AgAlTe2 in P42/m, no. 84 by TPSS → formation energy per atom -0.25 eV/atom
Ga2AlP2As in I-4m2, no. 119, (001) biaxial strain, ε = -1.5% by r2SCAN+D3(BJ) → calculated energy band gap 1.64 eV